Within ωB97X-D3(BJ), the product complex of the gas-phase reaction Zr(N(CH3)2)4 + Si(NH2)4 → Zr(NHSi(NH2)3)(N(CH3)2)3 + HN(CH3)2 (singlet; second reactant: a molecular model of an amino group; surface modeled: silicon nitride) is found to have a d(H–N) for the bond formed by the reaction of 1.01 Å and a H-N MBO (bond formed on reaction) of 0.93. Within ωB97X-D3(BJ), the gas-phase reaction C6H5NH2 + SiF(OSiH3)3 → HF + Si(OSiH3)3(NHC6H5) (second reactant: a molecular model of a fluoride; surface modeled: silica) is found to have a length of the reacting H–N bond in the first reactant of 1.01 Å, a Mayer bond order of the first reactant's reacting hydrogen–nitrogen bond of 0.98, a second reactant's reacting Si–F bond length of 1.58 Å, a Mayer bond order of the reacting Si-F bond in the second reactant of 1.22 and a q(Si) (Hirshfeld, reacting atom of reactant 2) of 0.63 e. Within ωB97X-D3(BJ), the transition state of the gas-phase reaction C6H5NH2 + Si(OH)3(Si(OH)3) → SiH(OH)3 + Si(OH)3(NHC6H5) (singlet path; second reactant: a molecular model of an oxygen vacancy, which is an Si-Si bond; surface modeled: silica) is found to have a length of the breaking H–N bond of 1.03 Å, a Mayer bond order of the breaking H–N bond of 0.86, a scissile Si–Si bond length of 3.00 Å, a Mayer bond order (MBO) of the Si–Si bond being broken of 0.42, a length of the developing hydrogen–silicon bond of 2.59 Å and a Mayer bond order of the forming H-Si bond of 0.14. the transition state of the gas-phase reaction Ru(tmm)(CO)2 + Si(NH2)(OSiH3)3 → RuH(NHSi(OSiH3)3)(tmm)(CO)2 (triplet path; second reactant: a molecular model of an amino group on oxide; surface modeled: silicon oxynitride; tmm: trimethylenemethane) was studied in ωB97X-D3(BJ), where its length of the breaking H–N bond equals 1.54 Å, its Mayer bond order of the breaking H–N bond equals 0.35, its length of the developing ruthenium–hydrogen bond equals 1.66 Å, its Mayer bond order of the forming Ru-H bond equals 0.55, its length of the developing ruthenium–nitrogen bond equals 2.08 Å and its Mayer bond order of the forming Ru-N bond equals 0.50.